| crystal | symmetry | system | method | remark | result |
|---|---|---|---|---|---|
| AuCu7Sn8 | No. 164 | neutral tin-site vacancy (site 3 of 4), supercell size: 48 atoms | HSE06 | - | density of states within about 0.4 eV of the Fermi energy 0.290 states/eV per atom |
| In5P2As3 | No. 119 | (100) facet, slab thickness = 8.5 Å | HISS | - | CBM depth below vacuum 3.75 eV |
| CaAu2GaGe | P4/nmm | neutral Au-on-Ge antisite, 30-atom cell, from the pure elements | HSE06 | doubtful: it includes the strain energy of another functional's geometry | E_f 0.50 eV |
| IrRhNi2Al4 | - | (11-20) thin film, ~8 Å slab cut parallel to the {110} planes of the cubic parent structure | PBEsol | - | density of states within about 0.2 eV of the Fermi energy 0.413 states/eV per atom |
| Sc2FeCo3 | - | (10-10) thin film, approximately 8 Å thick, indexed in the ordered unit cell, with Nb on the outermost Sc sites | r²SCAN | doubtful | work function φ 4.34 eV |
| LuScO3 | No. 62 | (100) facet, slab thickness = 8.4 Å | r²SCAN | - | calculated E_g 3.52 eV |
| Ca2RhPd3Ge4 | No. 115 | - | WC | - | density of states within about 0.4 eV of the Fermi energy 0.459 states/eV per atom |
| Y3TaPd12 | No. 123 | neutral yttrium on the palladium site (site 4 of 5), supercell size: 32 atoms | r²SCAN | - | density of states within about 0.4 eV of the Fermi energy 0.277 states/eV per atom |